LuFe2 (Fd-3m): theory against experiment

Net moment. Calculations give 0.861 μB/atom with DFT-LDA, 1.184 μB/atom with r2SCAN+rVV10, 0.952 μB/atom with GGA-PBE, 1.19 μB/atom with r²SCAN, 0.918 μB/atom with WC, 0.934 μB/atom with GGA-PBEsol and 0.972 μB/atom with RPBE. Measurements give 0.99 μB (saturation moment per atom, C15).

Lattice constant a. Calculations give 7.009 Å with GGA-PBEsol. In the lab it is 7.222 Å (C15 Cu2Mg type).